| formula | case | method | enthalpy of mixing from the two-dimensional end members TaMoTe4 and TaMoSe4 of the same structure type [meV/atom] |
|---|---|---|---|
| TaMoTeSe3 | 2D form | PET-OMAD-S (machine-learned potential) | -3.683 |